r2SCAN+U gives Mn$_2$VF$_6$ (P4$_2$/mnm) a Néel temperature of 40 K, a mean-field critical temperature of 53 K, a paramagnetic Curie–Weiss temperature of -40 K, a width of the magnon spectrum of 7.4 meV, a maximum magnon velocity v$_{max}$ of 2.0 km/s and a slowest magnon speed of 1.6 km/s.
r2SCAN+U+rVV10 gives NiRh$_2$F$_{11}$ (Iba2) an energy separation between the spin-up and spin-down valence band maxima of 0.41 eV and an absolute difference between majority- and minority-spin CBM energies of 1.90 eV.